DFT results

orthorhombic AuAgCs2S2 (Ama2); optB88-vdW (remark: doubtful: it includes the strain energy of another functional's geometry); energy relative to the P-6m2 order with 0% unlike pairs 4.366 meV/atom